Simulation summary

Formula; Space group; Case; Functional; Result; measured
Hf2Zr3TiN6; P3m1, trigonal; under biaxial strain of -1.2% in the (0001) plane; PET-OMAD-S (machine-learned potential); cell volume per atom 11.1 Å3/atom; -
SbBP2; P3m1; -; PET-MAD-S 1.6 (machine-learned potential); formation energy 0.21 eV per atom; -
InAlAs2; P-6m2; -; PET-OMat-S (machine-learned potential); formation energy -0.07 eV per atom; -
Ag; Im-3m; -; SCC-DFTB (tight binding); bulk elastic modulus 107 GPa; Ag (cubic, Fm-3m): bulk modulus = 102 GPa (298 K, adiabatic)
ordered Cd0.5Zn0.5Se0.5Te0.5; P3m1, trigonal; under uniaxial strain of -0.8% in the [11-20] direction; SevenNet-0 (machine-learned potential); "strain-induced change in total energy 0.223 meV atom⁻¹; stress along the uniaxial loading direction (positive for tension) -0.297 GPa"; -
Ti4TaC2N3; R3m, rhombohedral; -; r2SCAN; "density 7.258 g/cm³; average nearest-neighbor distance 2.140 angstrom; length of lattice vector a 3.053 angstrom; c-axis length 37.28 angstrom; average Ta-site bond length (6 nearest neighbors) 2.186 angstrom"; -
B3BiAsSb; P3m1; -; PET-OMat-S (machine-learned potential); "polycrystalline shear modulus in the Voigt-Reuss-Hill approximation 74.73 GPa; aggregate Young's modulus Y (VRH) 178.5 GPa; single-crystal elastic constant C11 202.2 GPa; single-crystal elastic constant C12 47.35 GPa; single-crystal elastic constant C13 39.02 GPa; single-crystal elastic constant C33 220.4 GPa"; -
YIn2AlO6; R3; -0.8% uniaxial strain along [0001]; r2SCAN; cell volume per atom 12.0 Å3/atom; -
HgZnS2; P3m1; at 1 GPa; PBEsol; cell volume per atom 21.9 Å3/atom; -
ordered MoS0.25Se1.75; Pm, monoclinic; under uniaxial strain of -2.4% in the [100] direction; PBE+D3(BJ); "first-shell Se bond distance (max.) 2.531 angstrom; ⟨ε⊥⟩ 0.467 %"; -
Cs2AgYBr6; I4/mmm, tetragonal; -; PET-OMAD-S (machine-learned potential); cell volume per atom 34.1 Å3/atom; -
Mn3Ni5; Im-3m; -; PBE; "near-Fermi-level density of states (DOS, window half-width ≈ 0.2 eV) 0.822 states/eV per atom; spin polarization near EF -59.22 %; largest local magnetic moment (spin contribution) 3.455 μ_B"; -